Mg$_3$Ti$_3$O$_2$N$_4$ (P-3m1), (01-14) face by r2SCAN -> surface energy 1.27 J m⁻²
Y$_4$Sb$_3$Te$_5$ (P-42m) by the Boltzmann equation for a metal (on r²SCAN's electron-phonon coupling, with PBEsol's spin-orbit correction) -> electron λ$_{mfp}$ (300 K, r2SCAN, any SOC correction applied) 14.0 nm, phonon-limited electrical resistivity at 300 K (r2SCAN, including any spin-orbit correction) 23.42 μΩ·cm, r2SCAN square-wire resistivity ρ (w = 8 nm, T = 300 K, any SOC correction included) 23.0 μΩ·cm, Drude relaxation time at 300 K (r2SCAN, with any spin-orbit correction) 12.1 fs, electrical resistivity anisotropy ratio (max/min) 40.94, phonon contribution to the resistivity at T = 300 K along the best-conducting axis 15.80 μΩ·cm
Ag$_2$CdGeTeS$_3$ (Pmn2$_1$) by r2SCAN -> atomic volume 24.9 A^3/atom
O3-NaRhO2 (R-3m) by r2SCAN -> formation energy -1.35 eV/atom
Cd$_3$In$_4$Al (I4/mmm) by r²SCAN+rVV10 -> atomic volume 22.9 A^3/atom
Cu$_3$Mg$_2$SbO$_6$ (R-3c) by r2SCAN -> calculated electronic band gap 1.43 eV
MoRuB$_4$ (Pmmn), spin-orbit: if heavy by r2SCAN -> minimum over directions of the phonon-limited resistivity ρ at 300 K (r2SCAN, with SOC correction if any) 5.39 μΩ·cm, ratio of worst-direction to best-direction resistivity in r2SCAN, after any SOC correction 7.13, phonon-limited electrical resistivity at 77 K from the Ziman formula 0.66 μΩ·cm, temperature coefficient of the phonon-limited resistivity at 300 K (r2SCAN, with any spin-orbit correction) 0.478 % per K, Drude relaxation time at 300 K (r2SCAN, with any spin-orbit correction) 22.1 fs, unscreened plasma frequency (r2SCAN, spin-orbit corrected where applicable) 4.51 eV
BiCu$_2$O$_2$(PO$_4$) (Pnma) by HSE06 -> formation energy -1.47 eV/atom
MgGa$_2$SnP$_4$ (I-4) by r2SCAN -> net magnetic moment μ 0.00 μB/atom
Zn2GeSiSb4 (I-4), (121) surface by r2SCAN -> surface energy 0.63 J m⁻²
LaAgOTe (P4/nmm) by MPB, on r²SCAN with the gap of HSE06 -> minimum pitch between two waveguides at 633 nm 560 nm
BaSrPH (P2$_1$/c) by r²SCAN+rVV10 -> orientation-averaged dn/dp 24.48 10⁻³ per GPa, maximum stress-optic coefficient 17.04 per TPa, maximum acousto-optical figure of merit n⁶p²/(ρv³) for longitudinal sound waves 30.54 10⁻¹⁵ s³/kg, Brillouin figure (n⁷p²/ρv)_max 850 10⁻⁹ m² s/kg
BiNb$_3$SbTe$_5$ (Fmm2) by r²SCAN+rVV10 -> mass density 8.52 g/cm^3, decomposition energy (negative if stable) 13 meV per atom, cohesive energy 4.27 eV/atom
Mg$_4$BeSi$_{10}$O$_{25}$ (P2/c) by r2SCAN (remark: without LO-TO splitting) -> highest Γ-point phonon frequency 1184 cm^-1
LiRhGeO$_4$ (Imma), (103) face by r2SCAN (remark: may be polar) -> surface energy 1.53 J m⁻²
Sm$_3$VO$_7$ (C2/m) by r2SCAN -> atomic volume 15.2 A^3/atom
MoBO3 (R-3c, rhombohedral) by PBEsol -> mass density 5.25 g/cm^3, decomposition energy (negative if stable) 247 meV per atom
BaRu2O8 (Fddd) by r2SCAN -> bulk modulus 41 GPa
CoNiSi4 (R-3m) by r2SCAN -> r2SCAN square-wire resistivity ρ (w = 8 nm, T = 300 K, any SOC correction included) 19.8 μΩ·cm, Drude relaxation time at 300 K (r2SCAN, with any spin-orbit correction) 22.6 fs, ρ$_{ph}$(77 K) from Ziman's formula (r2SCAN, with any SOC correction) 0.50 μΩ·cm, unscreened plasma frequency (r2SCAN, spin-orbit corrected where applicable) 5.81 eV, temperature coefficient of the phonon-limited resistivity at 300 K (r2SCAN, with any spin-orbit correction) 0.429 % per K, ratio of worst-direction to best-direction resistivity in r2SCAN, after any SOC correction 1.05
Pb$_4$Sn$_2$Ta$_2$O$_{13}$ (C222$_1$) by r2SCAN -> atomic volume 14.3 A^3/atom
K$_5$MnZrNbO$_5$F$_6$ (P4) by PBEsol+U -> ε(0) 36.5
Sc2ReTc3 (P63/mmc), (10-12) surface by r2SCAN -> E$_{vac}$ − E$_F$ 3.73 eV
BaPbSn2O6 (R3) by an optimally tuned hybrid with spin-orbit coupling -> calculated electronic band gap 3.10 eV
Y$_2$H$_3$F (Pn-3m), (221) face by r2SCAN -> surface energy 0.83 J m⁻²